* LaCd, slab model of the (110) surface, slab thickness of about 11 Å: DFT-LDA density of states within about 0.2 eV of the Fermi level 1.166 states/eV per atom
* Nb2CN (11-20) surface (R-3m, #166), d_slab = 7.9 Å: r²SCAN density of states within about 0.2 eV of the Fermi level 0.357 states/eV per atom